First-principles data

| Formula | Symmetry | Method | Lightness (L*) | CIELAB a* (+ red, − green) | CIE 1976 b* coordinate | Chroma in the CIE L*a*b* colour space |
|---|---|---|---|---|---|---|
| Ir-Sn compound IrSn2 | Fm-3m | DFT-r2SCAN | 73 | 2 | 6 | 6 |